Relaxed structures from a DFT study of an ordered monolayer of the carboxylic acid C13H10O2 (R-COOH → RCOO* + ½ H2, R = biphenyl-4-yl) on bare W(110)

They can include metastable forms, forms that only their symmetry keeps from distorting, and reference structures, such as a clean host or a free molecule. Many lattices were held, and may come from another functional. Learned potentials proposed many of the starting structures, and made any amorphous part.

A slab (13 C, 9 H, 2 O and 16 W atoms), relaxed in rev-vdW-DF2 with the first 8 atoms held:
40
Lattice="5.4756 0 0 -1.8252 5.1624 0 0 0 36" pbc="T T F"
W 0.913 1.291 1
W 3.65 1.291 1
W 0 3.872 1
W 2.738 3.872 1
W 0 0 3.235
W 2.738 0 3.235
W -0.913 2.581 3.235
W 1.825 2.581 3.235
W 0.904 1.297 5.44
W 3.657 1.289 5.522
W 0.002 3.882 5.512
W 2.741 3.871 5.502
W 0.061 0.036 7.693
W 1.743 2.505 7.656
W 4.529 2.586 7.715
W 0.944 5.109 7.702
O 3.046 2.697 9.351
O 2.408 4.971 9.382
C 3.405 4.02 9.61
H 0.871 1.161 10.616
C -1.235 4.185 10.825
C 1.12 0.268 11.195
H 4.222 2.075 11.291
C -0.867 3.058 11.572
C 1.996 0.375 12.269
H 2.393 1.364 12.502
C 0.002 3.178 12.652
C 0.557 4.413 13.029
H 0.258 2.268 13.194
H 3.685 1.487 13.972
C 1.502 4.516 14.169
C 3.915 0.58 14.53
H 1.425 2.412 14.713
C 1.841 3.392 14.949
C 4.79 0.678 15.611
H -0.262 1.651 15.871
C 2.708 3.49 16.035
C 3.283 4.716 16.373
H 2.937 2.594 16.617
H -1.508 4.794 17.221

A slab (13 C, 9 H, 2 O and 16 W atoms), relaxed in rev-vdW-DF2 with the first 8 atoms held:
40
Lattice="-5.4756 0 0 -0.9126 -5.1624 0 0 0 36" pbc="T T F"
W -5.476 -3.872 1
W -2.738 -3.872 1
W -3.65 -1.291 1
W -0.913 -1.291 1
W -4.563 -2.581 3.235
W -1.825 -2.581 3.235
W -2.738 0 3.235
W 0 0 3.235
W -5.479 -3.86 5.482
W -2.758 -3.88 5.463
W -3.648 -1.297 5.51
W -0.91 -1.286 5.504
W -6.315 -5.131 7.673
W -3.61 -5.106 7.689
W -4.57 -2.577 7.7
W -1.856 -2.616 7.687
O -2.084 -1.176 9.34
O -5.204 -1.331 9.384
C -0.963 -1.951 9.623
H -4.652 -3.784 10.593
C -1.096 -2.801 10.826
C -5.581 -3.734 11.17
H -3.059 -2.055 11.331
C -2.277 -2.774 11.585
C -5.786 -4.638 12.205
H -4.08 -0.195 12.416
C -2.464 -3.673 12.628
C -1.503 -4.647 12.957
H -3.402 -3.617 13.182
H -4.512 -1.645 13.663
C -0.827 -0.473 14.037
C -5.407 -1.533 14.277
H -3.604 -4.759 14.724
C -1.966 -0.398 14.865
C -5.638 -2.462 15.288
H -4.922 -3.272 15.451
C -2.2 -1.329 15.874
C -1.299 -2.372 16.094
H -3.1 -1.24 16.488
H -1.481 -3.11 16.878
